Compound  Space group  Case  Method  Result
TaPbTe3  P6_3/mmc, hexagonal  P = 3 GPa  PBEsol  mean density of states in a window of roughly ±0.2 eV centred on EF 0.552 states/eV per atom
Co7Pd  Fmmm, orthorhombic  -  r²SCAN  net magnetic moment μ 1.66 μ_B/atom
GaIn2As3  Imm2, orthorhombic  -  HSEsol  computed VBM–CBM gap 0.51 eV
PtK2H6  Fm-3m, cubic  -  PBEsol  ρ_calc 3.583 g/cc; average distance from each atom to its closest neighbor 1.915 angstrom; a-axis length 8.030 angstrom; mean distance between the potassium site and the 12 closest atoms 2.862 angstrom
NbMoRuCo  Pmmm  -2.4% biaxial strain in the (001) plane  PBE  computed VBM–CBM gap 0.00 eV
GaIn3Se3S  P3m1, trigonal  (0001)-plane biaxial strain: +1%  r²SCAN  electron effective mass m* 0.11 m_0
GeSi3C4  P3m1, trigonal  -  PBE  polycrystalline shear modulus in the Voigt-Reuss-Hill approximation 175.2 GPa; E_VRH 407.9 GPa; second-order elastic constant C11 460.1 GPa; second-order elastic constant C12 99.17 GPa; second-order elastic constant C13 50.18 GPa
PtIrGe2  Pmn2_1, orthorhombic  (001)-plane biaxial strain: +1.6%  r²SCAN  volume 16.2 Å^3/atom